Computed values

orthorhombic perovskite NdLuO3(100) surface was studied in band alignment (HSE06, as a correction to r²SCAN) (remark: about 0.4 eV more on a face of like energy; 4f levels left out), where its E_v(InP) − E_v at the HSE06 level equals 1.00 eV and its minimum carrier injection barrier from InP at the lowest-energy surface in HSE06 equals 1.00 eV. Within r²SCAN+rVV10, In3AsSe6(010) surface in P-1, triclinic is found to have an electron affinity E_ea calculated with a semilocal XC functional of 4.58 eV and an ionisation potential from a semi-local functional of 5.30 eV. Ca5Lu5Co2Ni14GaSi3 in P-1, triclinic was studied in r²SCAN (remark: the magnetic order is undecided), where its maximum local magnetic moment equals 1.42 μ_B, its saturation magnetisation μ_0M_s equals 0.00 T, its Fermi-level spin polarization magnitude equals 0.00 % and its energy gain of the FM state over the most stable alternative spin configuration equals -4 meV per magnetic atom. LaCuSi in I41md was studied in r²SCAN, where its average formation energy E_f for a vacancy set equals 1.94 eV. Within r²SCAN, Ti2GaO(10-10) surface in P63/mmc, hexagonal is found to have a γ_surf of 1.37 J/m^2. Within r²SCAN, SrSc2Hf2Sb2S in I4/mmm is found to have a shear modulus of elasticity of 42 GPa and a Young modulus of 106 GPa. Within r²SCAN+U+rVV10, PbMn4O9 in C2/m, monoclinic is found to have an exfoliation energy normalised by in-plane area of 22.5 meV Å⁻² and a non-dispersion part of the exfoliation energy of 8 meV Å⁻². Within r²SCAN+U, ZnV7O17 in C2/m, monoclinic is found to have a shear modulus of elasticity of 26 GPa and a Young modulus of 67 GPa. Within r²SCAN, V3WRe5Al in I4/mmm, tetragonal is found to have a net magnetization of 0.00 μ_B/atom. Zn3RhSe4 in P-43m, cubic was studied in r²SCAN, where its cell volume per atom equals 23.0 Å³/atom. BeAl2SiAs4 in I-42m, tetragonal was studied in r²SCAN, where its density equals 3.88 g/cm³, its E_compound − E_competing phases equals 27 meV/atom and its energy of cohesion equals 3.82 eV/atom. Within r²SCAN+rVV10, In4SnTe4 in I-43m, cubic is found to have a cell volume per atom of 38.4 Å³/atom.